DFT results

formula, symmetry, system, theory, remark, result
Ba3Mg2In7, R-3m, -, DFT-r2SCAN, -, cell length a 6.456 angstrom; c 29.44 angstrom; crystallographic density D_x 5.927 g/cc; average nearest-neighbor distance ⟨d_NN⟩ 3.186 angstrom; shortest interatomic distance 2.995 angstrom
BaScB2O6, "R-3, rhombohedral", "Ge-on-B substitution, substituted fraction x = 1/8", DFT-HSE06, -, substitution energy 1.36 eV
Hg3Zn2Te5 (mercury zinc telluride), "Imm2, orthorhombic", "(010) surface, film thickness 11.2 Å", DFT-PBEsol, -, EA 4.13 eV
Ta4N5, I4/m, "(100) surface, 13.6 Å film", DFT-r2SCAN, -, theoretical energy band gap 0.00 eV
BaCaPb intermetallic, "P4/nmm, tetragonal", "(101) surface, film thickness 8.9 Å", WC, doubtful: it includes the strain energy of another functional's geometry, surface energy γ 0.77 J/m²
CeCd3 intermetallic, "I4/mmm, tetragonal", -, DFT-PBEsol, -, theoretical energy band gap 0.00 eV
CaAg2SiSe4(100), "I222, orthorhombic", film thickness 7.0 Å, DFT-PBEsol, -, ionization energy 5.44 eV
Cs2LiYI6 (cesium lithium yttrium iodide), "Fm-3m, cubic", "neutral Y on the Li site, 40-atom simulation cell", DFT-r2SCAN, -, average nearest-neighbor outward relaxation at the defect site 0.022 angstrom; largest displacement of a host atom 0.090 angstrom